DFT results

Calculations on Al<sub>2</sub>La intermetallic (space group Fd-3m, no. 227) (0.2 at.% Al-rich) with r2SCAN + dilute-defect thermodynamics (remark: this method missed its lab check on diffusion in compounds) yield an E<sub>a</sub>,eff(V_Al, 300 °C), formation plus migration of 2.88 eV, an E<sub>a</sub>,eff(V_La, 300 °C), formation plus migration of 0.87 eV, an effective activation energy for diffusion via the Al antisite-vacancy pair at 300 °C (formation + migration) of 1.71 eV, an effective activation energy for diffusion via the La antisite-vacancy pair at 300 °C (formation + migration) of 6.70 eV, an effective activation energy for divacancy-mediated diffusion at 300 °C (formation + migration) of 2.81 eV and a total effective activation energy Q for diffusion by Al_i at 300 °C, sum of interstitial formation and migration terms of 2.43 eV. With RPBE + dilute-defect thermodynamics, we obtain for Al2Ti (space group Cmmm) (0.2 at.% excess Al, with the a axis shorter than b) (remark: the same calculation in r2SCAN missed its lab check on diffusion in compounds) an apparent activation energy for a-axis diffusion by the Al vacancy mechanism at 300 °C, vacancy formation plus migration of 2.92 eV, an apparent activation energy for a-axis diffusion by the Ti vacancy mechanism at 300 °C, vacancy formation plus migration of 2.74 eV, an apparent a-axis diffusion activation energy at 300 °C, Al antisite–vacancy complex mechanism, formation plus migration of 2.53 eV, an apparent a-axis diffusion activation energy at 300 °C, Ti antisite–vacancy complex mechanism, formation plus migration of 5.13 eV and an effective activation energy for Al interstitial-mediated diffusion along the a axis at 300 °C (formation + migration) of 3.30 eV. With PBEsol + dilute-defect thermodynamics, we obtain for HfAl intermetallic (space group Cmcm, no. 63) (0.2 at.% Al-rich) (remark: the same calculation in r2SCAN missed its lab check on diffusion in compounds; a lower path may exist) an effective Arrhenius activation energy at 300 °C for vacancy-mechanism diffusion along [010] via V_Al, vacancy formation included of 8.03 eV, an effective Arrhenius activation energy at 300 °C for vacancy-mechanism diffusion along [010] via V_Hf, vacancy formation included of 4.26 eV, an effective activation energy for diffusion along b via the Al antisite-vacancy pair at 300 °C (formation + migration) of 4.04 eV, an effective activation energy for diffusion along b via the Hf antisite-vacancy pair at 300 °C (formation + migration) of 7.03 eV, an effective diffusion activation energy parallel to b at 300 °C, divacancy mechanism, including formation and migration terms of 6.80 eV and an apparent activation energy for b-axis diffusion at 300 °C, Hf interstitial mechanism, formation plus migration of 6.04 eV. Calculations on ZrAl intermetallic (space group Cmcm, no. 63) (0.2 at.% Al-rich) with r2SCAN + dilute-defect thermodynamics (remark: this method missed its lab check on diffusion in compounds) yield an apparent activation energy for diffusion parallel to c by the Al vacancy mechanism at 300 °C, formation and migration energies combined of 3.97 eV, an apparent activation energy for diffusion parallel to c by the Zr vacancy mechanism at 300 °C, formation and migration energies combined of 3.97 eV, a Q<sub>eff</sub> ∥ c (300 °C, Al antisite-vacancy pair, formation + migration) of 3.65 eV, a Q<sub>eff</sub> ∥ c (300 °C, Zr antisite-vacancy pair, formation + migration) of 6.21 eV, an effective activation energy of Al interstitial diffusion along the c axis at 300 °C (formation + migration) of 3.41 eV and an effective activation energy of Zr interstitial diffusion along the c axis at 300 °C (formation + migration) of 5.22 eV. With RPBE + dilute-defect thermodynamics, we obtain for Ni<sub>5</sub>Al<sub>3</sub> intermetallic (space group Cmmm, no. 65) (Al content 0.2 at.% above stoichiometry, b axis longer than a) (remark: the same calculation in r2SCAN missed its lab check on diffusion in compounds) an apparent activation energy for diffusion parallel to c by the Al vacancy mechanism at 300 °C, formation and migration energies combined of 2.82 eV, an apparent activation energy for diffusion parallel to c by the Ni vacancy mechanism at 300 °C, formation and migration energies combined of 2.46 eV, a Q<sub>eff</sub> ∥ c (300 °C, Al antisite-vacancy pair, formation + migration) of 2.42 eV and an effective activation energy of Ni interstitial diffusion along the c axis at 300 °C (formation + migration) of 3.91 eV. With RPBE + dilute-defect thermodynamics, we obtain for Al<sub>3</sub>Y intermetallic (space group P6<sub>3</sub>/mmc, no. 194) (0.2 at.% Al-rich) (remark: the same calculation in r2SCAN missed its lab check on diffusion in compounds) a total effective activation energy (vacancy formation plus migration) for diffusion perpendicular to the c axis by Al vacancies at 300 °C of 3.60 eV, a total effective activation energy Q for diffusion perpendicular to the c axis by the Al antisite/vacancy defect pair at 300 °C, sum of formation and migration terms of 3.31 eV, a total effective activation energy Q for diffusion perpendicular to the c axis by the Y antisite/vacancy defect pair at 300 °C, sum of formation and migration terms of 7.13 eV and a Q<sub>eff</sub> (E<sub>f</sub> + E<sub>m</sub>) for diffusion via Al interstitials, ⊥ c, 300 °C of 2.79 eV. Calculations on PdAl intermetallic (space group P2<sub>1</sub>3, no. 198) (0.2 at.% Pd-rich) with PBEsol + dilute-defect thermodynamics (remark: the same calculation in r2SCAN missed its lab check on diffusion in compounds) yield an E<sub>a</sub>,eff(V_Al, 300 °C), formation plus migration of 2.18 eV, an E<sub>a</sub>,eff(V_Pd, 300 °C), formation plus migration of 4.48 eV, an effective activation energy for diffusion via the Al antisite-vacancy pair at 300 °C (formation + migration) of 7.70 eV, an effective activation energy for diffusion via the Pd antisite-vacancy pair at 300 °C (formation + migration) of 2.06 eV, an effective activation energy for divacancy-mediated diffusion at 300 °C (formation + migration) of 4.17 eV and a total effective activation energy Q for diffusion by Al_i at 300 °C, sum of interstitial formation and migration terms of 4.75 eV. With r2SCAN + dilute-defect thermodynamics, we obtain for AuAl (space group P21/m) (0.2 at.% excess Au, cell with β = 92°) (remark: this method missed its lab check on diffusion in compounds) an effective activation energy at 300 °C of diffusion by the Al vacancy, formation plus migration (across (100)) of 1.13 eV and an effective activation energy at 300 °C of diffusion by the Au interstitial, formation plus migration (across (100)) of 2.26 eV. Calculations on Zr<sub>4</sub>Al<sub>3</sub> intermetallic (space group P6/mmm, no. 191) (0.2 at.% Al-rich) with RPBE + dilute-defect thermodynamics (remark: the same calculation in r2SCAN missed its lab check on diffusion in compounds) yield a total effective activation energy (vacancy formation plus migration) for diffusion perpendicular to the c axis by Al vacancies at 300 °C of 3.74 eV, a total effective activation energy Q for diffusion perpendicular to the c axis by the Zr antisite/vacancy defect pair at 300 °C, sum of formation and migration terms of 6.67 eV and an in-plane (⟂ c) effective diffusion activation energy at 300 °C, divacancy mechanism, including formation and migration terms of 5.47 eV. Calculations on Al3Ta (space group I4/mmm) (0.2 at.% excess Ta, D022 structure) with RPBE + dilute-defect thermodynamics (remark: the same calculation in r2SCAN missed its lab check on diffusion in compounds) yield an apparent activation energy for diffusion parallel to c by the Al vacancy mechanism at 300 °C, formation and migration energies combined of 2.27 eV, a Q<sub>eff</sub> ∥ c (300 °C, Al antisite-vacancy pair, formation + migration) of 10.29 eV, a Q<sub>eff</sub> ∥ c (300 °C, Ta antisite-vacancy pair, formation + migration) of 2.50 eV, an effective activation energy of Al interstitial diffusion along the c axis at 300 °C (formation + migration) of 5.80 eV and an effective activation energy of Ta interstitial diffusion along the c axis at 300 °C (formation + migration) of 6.24 eV. With PBEsol + dilute-defect thermodynamics, we obtain for Cu<sub>2</sub>Al<sub>3</sub> intermetallic (space group P-3m1, no. 164) (0.2 at.% Al-rich) (remark: the same calculation in r2SCAN missed its lab check on diffusion in compounds) an apparent activation energy for diffusion parallel to c by the Al vacancy mechanism at 300 °C, formation and migration energies combined of 1.20 eV and an effective activation energy of Al interstitial diffusion along the c axis at 300 °C (formation + migration) of 1.91 eV. Calculations on Ru<sub>2</sub>Al<sub>3</sub> intermetallic (space group I4/mmm, no. 139) (0.2 at.% Al-rich) with RPBE + dilute-defect thermodynamics (remark: the same calculation in r2SCAN missed its lab check on diffusion in compounds; uses lower magnetic states in which it wasn't relaxed) yield a total effective activation energy (vacancy formation plus migration) for diffusion perpendicular to the c axis by Al vacancies at 300 °C of 3.49 eV, a total effective activation energy (vacancy formation plus migration) for diffusion perpendicular to the c axis by Ru vacancies at 300 °C of 3.11 eV, a total effective activation energy Q for diffusion perpendicular to the c axis by the Al antisite/vacancy defect pair at 300 °C, sum of formation and migration terms of 2.75 eV, a total effective activation energy Q for diffusion perpendicular to the c axis by the Ru antisite/vacancy defect pair at 300 °C, sum of formation and migration terms of 6.68 eV, an in-plane (⟂ c) effective diffusion activation energy at 300 °C, divacancy mechanism, including formation and migration terms of 4.39 eV and a Q<sub>eff</sub> (E<sub>f</sub> + E<sub>m</sub>) for diffusion via Al interstitials, ⊥ c, 300 °C of 4.13 eV.